First-principles data

tungsten on Si sites in the tetragonal WSi2(110) / Ta-terminated WC-type TaN(0001) coincidence interface (antisite areal density 1/0.71 nm⁻², 4:9 coincidence-site supercell, twisted by 0.2°, with 3.1% and 2.3% strain on TaN) was studied in r2SCAN meta-GGA (remark: not checked against measurements; an idealized interface, with no sites tried inside the TaN; the host has moments that may be an artifact; the conductor would break within itself first), where its free-surface segregation energy from a substitutional site in bulk WSi2 (negative if bound) (antisite atom on the TaN fracture surface) equals -1.20 eV.